Calculated properties

W2C in P-31m, O migration by the interstitial mechanism by r2SCAN meta-GGA (remark: not checked against measurements) => activation energy for migration in the (001) plane neglecting zero-point energy 1.06 eV, energy barrier to diffusion parallel to the (001) plane including zero-point vibrational energy 1.02 eV
tetragonal Ta4N3 in I4/mmm, hydrogen hopping between interstitial positions by PBEsol on rescaled r2SCAN geometries (remark: not checked against measurements) => activation energy for migration in the (001) plane neglecting zero-point energy 3.20 eV, Em in the (001) plane (incl. r2SCAN ZPE) 3.29 eV
hexagonal Ti in P6_3/mmc, chlorine hopping between interstitial positions by PBEsol on rescaled r2SCAN geometries (remark: not checked against measurements) => activation energy for migration in the (001) plane neglecting zero-point energy 1.07 eV, Em in the (001) plane (incl. r2SCAN ZPE) 1.05 eV